First-principles data

Calculations on Rh on Si's site in zinc-blende GeSi in F-43m (ordered model, neutral, 1 unpaired electron, 1e20 defects/cm³) with PBEsol (partly with r²SCAN force constants) + T-matrix and Boltzmann transport (remark: the same calculation in r2SCAN missed its lab check; leaves out scattering by the defect's spin or reorientation; rough, as its electronic state depends on the k-points; the real, disordered material conducts heat much less well) yield an avg. phonon-defect scattering rate (ΔIFC only, f = 0.5 THz) of 0.31 ns⁻¹, an avg. phonon-defect scattering rate (ΔIFC only, f = 1 THz) of 11 ns⁻¹, an avg. phonon-defect scattering rate (ΔIFC only, f = 1.5 THz) of 350 ns⁻¹, an avg. phonon-defect scattering rate (ΔIFC only, f = 2 THz) of 64 ns⁻¹, an avg. phonon-defect scattering rate (ΔIFC only, f = 3 THz) of 78 ns⁻¹ and an avg. phonon-defect scattering rate (ΔIFC only, f = 4 THz) of 84 ns⁻¹.

With PBEsol (partly with r²SCAN force constants) + T-matrix and Boltzmann transport, we obtain for an interstitial N atom in B4 zinc(II) oxide (q = +1, S = 2/2, without phonon–carrier scattering, n_def = 1×10²⁰ cm⁻³) (remark: the same calculation in r2SCAN missed its lab check on dopants that give free carriers; the defect's scattering is probably a little low; leaves out scattering by the defect's spin or reorientation; from a small supercell, whose images affect the defect strongly; the longest shear waves are probably too slow) an avg. phonon-defect scattering rate (ΔIFC only, f = 0.5 THz) of 0.021 ns⁻¹ and an avg. phonon-defect scattering rate (ΔIFC only, f = 1 THz) of 0.28 ns⁻¹.

With r²SCAN + T-matrix and Boltzmann transport, we obtain for As on O's site in monoclinic HfO2 in P21/c (threefold O site, charge +1, As relaxed off the site, like an interstitial beside a vacancy, no free-carrier scattering, 1e20 defects/cm³) (remark: this method missed its lab check on dopants that give free carriers; the defect's scattering is probably a little low; the host's anharmonic force constants fit less well than usual) an avg. phonon-defect scattering rate (ΔIFC only, f = 1.5 THz) of 15 ns⁻¹, an avg. phonon-defect scattering rate (ΔIFC only, f = 2 THz) of 61 ns⁻¹, an avg. phonon-defect scattering rate (ΔIFC only, f = 3 THz) of 83 ns⁻¹, an avg. phonon-defect scattering rate (ΔIFC only, f = 4 THz) of 93 ns⁻¹, an avg. phonon-defect scattering rate (ΔIFC only, f = 6 THz) of 140 ns⁻¹ and an avg. phonon-defect scattering rate (ΔIFC only, f = 8 THz) of 130 ns⁻¹.

With PBEsol (partly with r²SCAN force constants) + T-matrix and Boltzmann transport, we obtain for As on the Zn site in zinc-blende ZnSe (q = +1, n_def = 1 × 10²⁰ cm⁻³, no scattering by free carriers) (remark: the same calculation in r2SCAN missed its lab check on dopants that give free carriers; the defect's scattering is probably a little low; from a small supercell, whose images affect the defect strongly) an avg. phonon-defect scattering rate (ΔIFC only, f = 0.5 THz) of 0.36 ns⁻¹, an avg. phonon-defect scattering rate (ΔIFC only, f = 1 THz) of 13 ns⁻¹, an avg. phonon-defect scattering rate (ΔIFC only, f = 1.5 THz) of 98 ns⁻¹, an avg. phonon-defect scattering rate (ΔIFC only, f = 2 THz) of 40 ns⁻¹ and an avg. phonon-defect scattering rate (ΔIFC only, f = 3 THz) of 12 ns⁻¹.